First-principles data

We ran hybrid DFT (HSE06) on Ag on Be's site in wurtzite BeO (remark: a charge may not be stable; the carriers may be the host's own) and found that its highest stable charge is 2 e. We ran r²SCAN+rVV10 with HSE06 band edges on the point defect Pt_{Bi} in monoclinic BiSbTe3 (space group P2/m) (atomically ordered alloy) (remark: this method missed its lab check) and found that its highest stable charge is 1 e and its lowest stable charge is -1 e. When the point defect O_{i} in cubic ordered In0.25Al0.75P (space group P-43m) (atomically ordered alloy) is calculated with r²SCAN with HSE06 band edges (remark: a lower state may be missing; a further charge may be stable), the highest stable charge is 0.00 e and the lowest stable charge is -2 e. We ran hybrid DFT (HSE06) on the point defect K_{Bi} in rhombohedral Bi2Se3 (remark: a further charge may be stable; this method missed its lab check) and found that its highest stable charge is 0.00 e and its lowest stable charge is -2 e. We ran hybrid DFT (HSE06) on N on Se's site in MgZn7Se8 (space group F-43m) (an ordered alloy, on the 16e site with 3 Zn + 1 Mg neighbours at a mean 2.47 Å) (remark: a further charge may be stable; not checked against measurements) and found that its highest stable charge is 0.00 e and its lowest stable charge is -1 e. We ran DD-RSH-CAM on the point defect Ca_{Hf} in ordered Hf0.5Zr0.5O2 (space group Cmmm) and found that its highest stable charge is 1 e and its lowest stable charge is -2 e. We ran DD-RSH-CAM on the point defect Au_{i} in galena (PbS) (space group Fm-3m) (remark: a lower state may be missing; this method missed its lab check) and found that its highest stable charge is 1 e and its lowest stable charge is 0.00 e. We ran r²SCAN with HSE06 band edges on the point defect Er_{Y} in monoclinic YAl3N4 (space group Cm) (atomically ordered alloy) and found that its highest stable charge is 1 e and its lowest stable charge is 0.00 e. We ran hybrid DFT (HSE06) on the point defect Ce_{Mg} in orthorhombic ordered Mg0.5Zn0.5O (space group Pmc21) (atomically ordered alloy) (remark: a further charge may be stable; not checked against measurements) and found that its highest stable charge is 2 e and its lowest stable charge is 0.00 e. When the point defect F_{i} in cubic ordered Mg0.25Zn0.75Se (space group P-43m) (atomically ordered alloy) is calculated with DD-RSH-CAM (remark: a lower state may be missing; this method missed its lab check), the highest stable charge is 1 e and the lowest stable charge is -1 e. We ran DD-RSH-CAM on the point defect P_{In} in cubic ordered In0.25Al0.75As (space group P-43m) (atomically ordered alloy) and found that its highest stable charge is 2 e and its lowest stable charge is -1 e. When the point defect Li_{Ba} in rhombohedral BaTiO3 (space group R3m) is calculated with hybrid DFT (HSE06) (remark: a further charge may be stable; not checked against measurements), the highest stable charge is 3 e and the lowest stable charge is -1 e.